{"compound": "Cs1 Nb1 O3", "space_group": "#160", "method": "r2SCAN0", "calculated smallest direct gap [eV]": 6.174}